Calculated properties

formula  space group  theory  remark  top zone-centre optical mode [cm^-1]
Pt2CuAl  P4/mmm  EAM (force field)  doubtful: it relaxed to a cell whose proportions differ from the given one's by over 8%; without LO-TO splitting  300